Mo solute at the Σ5 (310)[001] STGB in bcc W, replacing W, 3.15 solute atoms per nm²
functional: r2SCAN + Landauer transport
remark: this method missed its lab check on pure metals' clean boundaries; may not be converged
excess specific resistance relative to the clean boundary: -0.050 fΩ m²
RA product: 1.09 fΩ m²
mean probability of electron backscattering at the interface: 48.6 %
area-normalized Landauer conductance: 0.4474 ×10¹⁵ S/m²

Mo at the Σ9 (221)[1-10] symmetric tilt grain boundary in fcc Ir, substituting for Ir, 2.25 solute atoms per nm²
functional: PBEsol + SOC + Landauer transport
remark: the same calculation in r2SCAN missed its lab check on pure metals' clean boundaries; may not be converged
excess specific resistance relative to the clean boundary: 0.1 fΩ m²
RA product: 0.771 fΩ m²
mean probability of electron backscattering at the interface: 59.1 %
area-normalized Landauer conductance: 0.7660 ×10¹⁵ S/m²

Ta at the interface of a Σ13 (510)[001] symmetric tilt bicrystal of fcc Cu, replacing Cu, 3.07 solute atoms per nm²
functional: PBEsol + Landauer transport
remark: the same calculation in r2SCAN missed its lab check on pure metals' clean boundaries; may not be converged
excess specific resistance relative to the clean boundary: 0.348 fΩ m²
RA product: 0.460 fΩ m²
mean probability of electron backscattering at the interface: 34.2 %
area-normalized Landauer conductance: 0.7449 ×10¹⁵ S/m²